Crystal; System; Method; Remark; Result
[TiO(C2H3O2)(OH)3(H2O)]2− in water; "distorted octahedral, singlet, ligand bound by 1 carboxyl O; ligand, in any protonation state: acetate"; ωB97M-V/SMD//B3LYP-D4 with no outer waters; -; "HOMO level -9.631 eV; lowest unoccupied molecular orbital (LUMO) energy (state may be diffuse) 0.931 eV; solvation energy ΔE_solv in implicit solvent -904.6 kJ mol⁻¹; dipole moment in the center-of-mass frame 14.73 D"
In-Ga-O in the amorphous phase (In:Ga at. ratio 2:1); metal atom (of those within 4 Å) whose 1s level changes most at interstitial H (charge +1); HSE06 ΔSCF on r2SCAN geometries; "not checked against measurements; a learned potential made the glass; without the cell's charged background, about 0.2 eV higher per unit of positive charge; some sites include a lasting rearrangement of the glass"; "avg. ΔBE(In 3d) (6 In sites, vs. mean In BE of the defect-free film) 0.26 eV; minimum In 3d core-level binding-energy shift over 6 In sites (relative to the In mean in the defect-free film) -0.22 eV; XPS binding-energy shift of In 3d from the indium average in the defect-free film (highest value among 6 sites where the probed atom is In) 0.49 eV"